Calculations on Mg3Hf4Zr2 (P-1) with PET-OMAD-S (machine-learned potential) yield a shear modulus (Hill average) of 30.44 GPa, a Young's modulus (Hill average) of 79.17 GPa, a highest zone-centre vibration of the computed cell of 223.1 cm⁻¹, an energy of mixing from MgZr2 and MgHf2 in the R-3m structure of -1.161 meV/atom, a Poisson's ratio (Hill average) of 0.300 and a longitudinal speed of sound in a polycrystal of 3.639 km/s.

With PBEsol, we obtain for monoclinic F2 La1 Lu3 N2 Se2 (Cm) (+0.5% biaxial strain in the (010) plane) a volume of 19 Å³ per atom.

Calculations on cubic Cu1 Pt7 (Fm-3m) with HSE06 yield a calculated band gap of 0.0 eV.

With LDA, we obtain for 4H-SnS2 (P63mc) a calculated smallest direct gap of 1.229 eV. Experimentally, SnS2 (CdI2 type, P-3m1) has a smallest direct gap of 2.88 eV (single crystal, forbidden direct transitions, optical absorption).